Simulation summary

formula; symmetry; method; remark; calculated VBM–CBM gap [eV]
Pb5MgSe3S3; P4/mmm; MN15; doubtful; 1.98